Calculated properties

crystal, system, method, remark, result
Ga vacancy near the interface of Al2O3 on GaN(0001), "0.8 Å into the GaN from interface 1, the Ga face, (0001), of GaN against Al2O3, at a site bonded to 3 N + 1 O", HISS, one site in one model; a metastable level in HSE06; the defect moves or rebonds away from this site; includes a wider rearrangement of the stack; not converged with the cell's size; the same calculation in HSE06 missed its lab check, Fermi level position above the GaN VBM where the stable charge state changes between +2 and +1 2.17 eV; Fermi level position above the GaN VBM where the stable charge state changes between +2 and -1 1.97 eV
an O vacancy near the interface of SiO2 on the polar faces of GaN, "3.6 Å into the amorphous SiO2 from interface 1, the Ga face, (0001), of GaN against SiO2, at a site bonded to 2 Si", HISS, one site in one model; a metastable level in HSE06; a nearby site is lower; a lower state of another sort isn't counted; not converged with the cell's size; the same calculation in HSE06 missed its lab check, Fermi level position above the GaN VBM where the stable charge state changes between +2 and +1 3.02 eV
a Ga dangling bond (backed by three N) near the interface of Si3N4 on the polar faces of GaN, "0.6 Å into the GaN from interface 1, the Ga face, (0001), of GaN against Si3N4", r²SCAN, one site in one model; one charge is only metastable; the same calculation in HSE06 failed its lab check on Si and SiC, Fermi level position above the GaN VBM where the stable charge state changes between 0 and -1 2.49 eV